First-principles data

Crystal	Space group	Method	Remark	Density of states within about 0.4 eV of the Fermi level [states/eV per atom]
NbPtCu4	F-43m	r2SCAN meta-GGA	doubtful: the average over energy may be far from the value at the Fermi level itself, and can even change the other way	0.465